Calculated properties

Mn-Co compound MnCo4 (#87), (110) surface plane, slab thickness = 7.7 Å by r2SCAN+rVV10 -> specific surface energy 2.82 J/m²